DFT results

formula & symmetry & theory & formation energy [eV per atom] & experiment \\
\hline
B$_{3}$AsP$_{2}$ & Cc & r2SCAN+rVV10 & -0.4 & - \\
Hf2ZrO6 & P42/mnm & r2SCAN & -3.7 & - \\
YGeSb2 & Cmcm & r2SCAN & -0.5 & - \\
MoGa$_{3}$Al & R$\bar{3}$m & r2SCAN & -0.1 & - \\
Nb$_{7}$Ir$_{2}$B$_{10}$ & Cmmm & r2SCAN & -0.7 & - \\
Cs$_{3}$AgSn$_{4}$ & P$\bar{4}$m2 & r2SCAN+rVV10 & -0.3 & - \\
K2Ca7 & P-3m1 & r2SCAN+rVV10 & 0.0 & - \\
Sc$_{3}$GeN & Pm$\bar{3}$m & r2SCAN & -1.3 & - \\
SrB$_{2}$O$_{2}$S$_{2}$ & Pbcn & r2SCAN & -2.0 & - \\
Pb$_{2}$O$_{3}$ & P$\bar{3}$1m & r2SCAN & -1.1 & Pb2O3 (P21/c): formation enthalpy -491.7 kJ/mol (298 K) \\
HfSb$_{2}$O$_{5}$ & Pbcn & HSE06 & -2.1 & - \\
K$_{40}$Cu$_{7}$AsO$_{16}$Se$_{8}$ & Imm2 & HSEsol & -1.1 & - \\
Ca9In3O2 & C2/m & r2SCAN & -1.2 & - \\
Ga2ZrSe2S2 & P3m1 & HSE06 & -1.1 & - \\
Hf$_{2}$Ti$_{6}$N$_{8}$Te & Cmmm & r2SCAN & -1.8 & - \\
CuI & Pnma & HSE06+D3 & -0.2 & CuI (marshite, F-43m): formation enthalpy -67.8 kJ/mol (298 K) \\
Ta5Zn & P4/mmm & r2SCAN & 0.0 & - \\
KAl$_{11}$O$_{16}$F$_{2}$ & R$\bar{3}$m & r2SCAN & -3.3 & - \\
MgCd$_{3}$Te$_{4}$ & R3m & r2SCAN & -0.7 & - \\
NiTh$_{5}$O$_{8}$ & P$\bar{3}$m1 & r2SCAN & -3.5 & - \\
Ag$_{2}$ZnCl$_{4}$ & Fd$\bar{3}$m & r2SCAN & -0.9 & - \\
AgIn8GaAl6O24 & Amm2 & r2SCANh & -2.3 & - \\
ScPt$_{4}$Al & Cmcm & r2SCAN & -1.0 & - \\
YbOs$_{2}$P$_{2}$ & P2$_{1}$/m & r2SCAN & -0.7 & - \\